- surface reaction Si3H8(ads) + I(ads) → SiH3SiH2SiH2(ads) + HI(ads) on Si/Ti-terminated Ti5Si3(0001): RPBE//rev-vdW-DF2 (remark: not checked against measurements; the program warned about an electronic state; an adsorbate has partly split) reaction energy (each species adsorbed separately) 1.79 eV
- stibnite Sb2S3 (Pnma), interstitial P: r2SCAN+rVV10 with HSE06 band edges (remark: a lower state may be missing; a charge may not be stable) transition level above valence band (-1/-3) 1.65 eV, transition level below conduction band (-1/-3) 0.18 eV
- amorphous gallium-zinc oxide (2:1 Ga:Zn), Zn atom (bonded to 4 O; 3.28 Å from the defect) at an O vacancy (charge +2; the missing O was bonded to 2 Ga and 1 Zn; nearest metals Zn at 1.8 Å, Ga at 2.1 Å, Ga at 2.6 Å, Zn at 3.0 Å and Ga at 3.3 Å): LAK on r2SCAN geometries (remark: such values missed their lab check; a learned potential made the glass) quadrupole coupling C_Q of ⁶⁷Zn 9.2 MHz
- amorphous In-Ga oxide (In:Ga = 1:1), O atom (bonded to 1 In and 2 Ga; 3.46 Å from the defect) at an O vacancy with one H 2.1 Å away (charge -1; as H on metal; the missing O was bonded to 1 In and 2 Ga; the metals nearest to the vacant site are Ga at 1.4 Å, In at 1.7 Å, Ga at 2.5 Å, Ga at 3.4 Å and Ga at 3.4 Å): LAK on r2SCAN geometries (remark: such values missed their lab check; a learned potential made the glass; the structure isn't a minimum in HSE06; metals trap two of the electrons, and in HSE06 such forms are almost never as stable as charge +1) quadrupole coupling C_Q of ¹⁷O 5.91 MHz